## ordered Mg0.25Hg0.75Te (210) surface in P-43m, terminated by Hg (out of MgHg), with half a layer of Te, half a layer of Hg and 2 Te beneath, from the bulk band edges
HSE06 results
ionization potential (IP): 5.35 eV

## ordered Ca3As1.5P0.5 (001) surface in P2_1/c, terminated by half a layer of Ca2As2, with 2 Ca, AsP, 2 Ca and Ca2As2 beneath, from the bulk band edges
HSE06 results
ionization potential (IP): 3.80 eV

## ordered ZnSe0.75S0.25 (11-20) surface in R3m, Zn4Se3S-terminated, with Zn4Se3S beneath, from the bulk band edges
HSE06 results
ionization potential (IP): 6.29 eV

## Zn4B6O13 (110) surface in I-43m, terminated by half a layer of Zn, with 2 O beneath, from the bulk band edges
HSE06 results
ionization potential (IP): 7.95 eV

## YCu2O4 (111) surface in C2/c, O-terminated, with Cu beneath, from the bulk band edges
r2SCAN results
ionization potential (IP): 5.69 eV

## C12H16CaK2N12O16 (110) surface in C2/m, terminated by 2 H, with 2 O beneath, from the bulk band edges
r2SCAN+rVV10 results
ionization potential (IP): 6.76 eV

## silver(I) phosphate (Ag3PO4) in C2/c, (10-1) slab, terminated by half a layer of Ag, with O beneath, from the bulk band edges
HSE06 results
ionization potential (IP): 5.79 eV

## zinc-blende cadmium selenide (100) surface in F-43m, terminated by half a layer of Cd, with Se beneath, from the bulk band edges
HSE06 results
ionization potential (IP): 5.94 eV
expt.: CdSe (wurtzite, P63mc): ionisation energy 6.5 eV

## CdI2-type magnesium iodide (10-11) surface, I-terminated, with Mg beneath, from the bulk band edges
r2SCAN+rVV10 results
ionization potential (IP): 7.12 eV

## CaZnSbF (102) surface in P4/nmm, ZnF-terminated, with Sb beneath, from the bulk band edges
r2SCAN results
ionization potential (IP): 3.76 eV

## LiAsO3 in C2/c, (110) surface, ending in O (out of AsO2) over AsO (out of AsO2) and O, from the bulk band edges
r2SCAN results
ionization potential (IP): 10.06 eV

## praseodymium metaphosphate (PrP3O9) in C222_1, (001) slab, terminated by half a layer of O, with O and PO3 beneath, from the bulk band edges
r2SCAN results
remark: 4f levels left out
ionization potential (IP): 7.84 eV

## BaTa2O6 in Pmma, (201) surface, ending in half a plane of O over TaO, from the bulk band edges
HSE06 results
ionization potential (IP): 7.45 eV

## AgRuO3 (01-12) surface in R-3, O-terminated, with Ru beneath, from the bulk band edges
r2SCAN results
ionization potential (IP): 6.09 eV

## potassium oxopentachloromolybdate(V) (K2MoOCl5) in Pnma, (001) slab, Cl-terminated, with OCl and Cl beneath, from the bulk band edges
HSE06 results
ionization potential (IP): 7.45 eV

## C2H8Cl2CuN4 (100) surface in C2/c, CuNCl-terminated, with N beneath, from the bulk band edges
r2SCAN+rVV10 results
ionization potential (IP): 6.69 eV

## Ca2ZrS4 (010) surface in Pbam, Ca-terminated, with S beneath, from the bulk band edges
r2SCAN results
ionization potential (IP): 5.62 eV

## open-framework silicon (Si24), (010) slab, Si-terminated, with Si beneath, from the bulk band edges
r2SCAN results
ionization potential (IP): 4.74 eV
expt.: Si (Fd-3m): ionisation energy 5.2 eV

## Gd3Y13O24 (001) surface in C2, YO3-terminated, with 2 Y beneath, from the bulk band edges
r2SCAN results
ionization potential (IP): 4.96 eV

## ordered AlSb0.5As0.5 (110) surface in I-42d, Al-terminated, with SbAs beneath, from the bulk band edges
r2SCAN+rVV10 results
ionization potential (IP): 5.29 eV

## ordered Hf0.875Ti0.125O2 (01-1) surface in P-1, terminated by 2 O, with 2 O and HfTiO2 beneath, from the bulk band edges
HSE06 results
ionization potential (IP): 7.26 eV

## molybdic oxide (MoO3) in R3c, (11-20) slab, terminated by half a layer of O, with half a layer of O and O beneath, from the bulk band edges
HSE06 results
ionization potential (IP): 9.69 eV
expt.: MoO3 (Pnma): ionisation energy 9.5 eV

## nickel orthotitanate (Ni2TiO4) in Fd-3m, (111) slab, terminated by half a layer of Ni, with 4 O beneath, from the bulk band edges
r2SCAN+U results
ionization potential (IP): 4.47 eV

## CaBe2As2 (10-12) surface in P-3m1, As-terminated, with Be beneath, from the bulk band edges
HSE06 results
ionization potential (IP): 4.52 eV

## ScInF6 in R-3, (01-12) surface, ending in half a plane of F over 2 F and ScIn, from the bulk band edges
r2SCAN results
ionization potential (IP): 11.08 eV

## MgInGaF6 (0001) surface in P312, terminated by half a layer of In, with 3 F beneath, from the bulk band edges
r2SCAN results
ionization potential (IP): 6.22 eV

## BaFe2(P2O7)2 (001) surface in P-1, terminated by half a layer of Ba, with O beneath, from the bulk band edges
HSE06 results
ionization potential (IP): 8.84 eV

## GeF3 (100) surface in Fm-3m, F-terminated, with Ge2F4 beneath, from the bulk band edges
HSE06 results
ionization potential (IP): 9.08 eV

## BaZrGeO5 in C2/c, (130) surface, ending in 2 O over O, from the bulk band edges
HSE06 results
ionization potential (IP): 7.50 eV

## huntite-type cerium scandium borate (10-11) surface, terminated by 2 O, with Sc beneath, from the bulk band edges
HSE06 results
ionization potential (IP): 6.46 eV

## trirutile-type nickel antimonate (100) surface, terminated by 3 O, with NiSb2 beneath, from the bulk band edges
HSE06 results
ionization potential (IP): 9.36 eV

## ordered Mg0.25Cd0.75Se (110) surface in P-43m, MgCdSe2-terminated, with Cd2Se2 beneath, from the bulk band edges
HSE06 results
ionization potential (IP): 6.42 eV